Computed values

Within r²SCAN, ScHf5Si4(121) (space group P4/m, no. 83) is found to have a surface energy of 2.0 J/m^2.
MnNi4Al3 (space group Im-3m) was studied in r²SCAN, where its αV/3 at 300 K (r2SCAN, full QHA) equals 12.1 10⁻⁶/K, its proportion of the positive part of the thermal expansion coefficient α at 300 K cancelled by phonons with Grüneisen parameter γ < 0, from the r2SCAN functional equals 0.00 % and its r2SCAN mismatch in average coefficient of linear thermal expansion at 300 K against a target of 21 × 10⁻⁶/K equals 9.5 10⁻⁶/K.
Within r2SCAN, from the optical spectrum, ScTi2N2 (space group Immm, no. 71) is found to have an intraband plasma frequency of 3.98 eV.
The (310) surface of Ho2O2(SO4) (space group C2/c) was studied in r²SCAN (remark: 4f levels left out), where its E_vac − E_VBM equals 7.0 eV.